hydroxylated (101) face of α-cristobalite SiO2 with 4.9 OH nm⁻² present as single silanols, band of the torsion of OH bonded to Si (one mode per cell) at the reacting site before the step O-HfCl3* + HCOOH → O-HfCl2(O2CH)* + HCl (earlier: HfCl4 binds at O-H and loses Cl as HCl), simulation cell of 1.6 nm²; DFT-PBEsol (remark: such values missed their lab check in r2SCAN+rVV10); harmonic vibrational wavenumber ν̃ 529 1/cm